Simulation summary

intermetallic BaCu2 (No. 191) was studied in PBE, where its average volume per atom equals 25.1 Å³ per atom.